TiFeCo4Sn2 in P4/mmm, no. 123 by r²SCAN => density 8.82 g/cm³, energy above competing phases 42 meV/atom, cohesive energy 4.55 eV/atom, states at Fermi level 0.14 per eV per atom